Formula	Symmetry	Theory	Result
heidornite (Na2Ca3B5O8(SO4)2(OH)2Cl)	-	r2SCAN	H NQCC (absolute value) 0.273 MHz; max. NQR freq. (H) 0.210 MHz; electric field gradient Vzz at S 1.33 ×10²¹ V/m²; asymmetry parameter η of the S EFG tensor 0.75; S NQCC (absolute value) 2.23 MHz; max. NQR freq. (S) 1.21 MHz
Ag3ThI2Br6	C2/m	r²SCAN+rVV10	I NQCC (absolute value) 786 MHz; max. NQR freq. (I) 224 MHz
RbAuScTe3	P21/m	r²SCAN+rVV10	Sc NQCC (absolute value) 9.65 MHz; max. NQR freq. (Sc) 1.97 MHz
Hg(ClO4)2·6H2O	P-3m1	r²SCAN+rVV10	Cl NQCC (absolute value) 0.380 MHz; max. NQR freq. (Cl) 0.190 MHz